DFT results

When the Bi$_{\mathrm{Sn}}$ defect (site 2 of 2) in SnSi$_3$ (P$\bar{4}$m2, tetragonal) (substitution level 1/6) is calculated with HSE06, the substitution energy E$_{sub}$ is 1.19 eV.